Computed values

- the reaction CHNC* → HCN* + C* on Mo(111): harmonic transition-state theory on RPBE//rev-vdW-DF2 log10 of the forward rate constant in s⁻¹ (200 °C) 2.2, log10 of the forward rate constant in s⁻¹ (300 °C) 4.1, log10 of the forward rate constant in s⁻¹ (400 °C) 5.4, log10 of the backward rate constant in s⁻¹ (300 °C, per site at unit coverages) 0.4
- reaction RuCp(CO)* → Ru(Cp)* + CO* on Ru(10-11): harmonic transition-state theory on rev-vdW-DF2 (remark: this method missed its lab check on barriers) log10 of the forward rate constant in s⁻¹ (200 °C) 8.3, log10 of the forward rate constant in s⁻¹ (300 °C) 9.2, log10 of the forward rate constant in s⁻¹ (400 °C) 9.8, log10 of the backward rate constant in s⁻¹ (300 °C, per site at unit coverages) 7.7